{"formula": "Ca3YRh8", "sg": "R3m", "xc": "DFT (r2SCAN)", "ρλ figure of merit along the worst transport axis [×10⁻¹⁶ Ω m²]": 11.0}